| crystal | space group | functional | remark | formation energy [eV/atom] |
|---|---|---|---|---|
| Sn2Sc2Te5 | P-3m1 | r2SCAN+rVV10 | - | -0.86 |
| AgNiSn | F-43m | DFT (PBEsol) | - | -0.03 |
| BaTi2ZrO6 | P4/mmm | DFT (LDA) | doubtful: it includes the strain energy of another functional's geometry | -3.30 |
| H₄N₂Yb | I4₁/amd, tetragonal | MACE-MPA-0 (machine-learned potential) | - | -0.75 |
| Hf3VNi4 | P4/mmm | DFT (PBEsol) | - | -0.31 |
| Ag₃Ti₂ | I4/mmm, tetragonal | SCAN+rVV10 | doubtful: it includes the strain energy of another functional's geometry | 0.02 |
| RbSnBi | P63mc | DFT (PBEsol) | - | -0.27 |
| CoFe₇ | I4/mmm, tetragonal | SevenNet-0 (machine-learned potential) | - | -0.04 |
| Ba2ScMoO6 | Fm-3m | DFT (r2SCAN) | doubtful: it includes the strain energy of another functional's geometry | -3.14 |
| GeRu₃ | Pm3̄m, cubic | hybrid DFT (HSE06) | - | 0.08 |
| Ga5PAs4 | R-3m | DFT (r2SCAN) | - | -0.04 |
| ZrRhPdAg | Pmmm | DFT (PBEsol) | - | -0.59 |